Task: estimate the rev-vdW-DF2//r2SCAN+rVV10 result for the reaction O-H* + Co(EtCp)2 → O-Co(EtCp)* + EtCpH (first ligand exchange) on α-cristobalite SiO₂(101) with 4.9 single Si-OH groups per nm² (cell cross-section 1.63 nm² parallel to the surface) (remark: not checked against measurements).
Answer: adsorption energy of the reactant before it reacts (negative values mean binding) -0.80 eV and reaction energy excluding product desorption (separated reactants to adsorbed products) -0.07 eV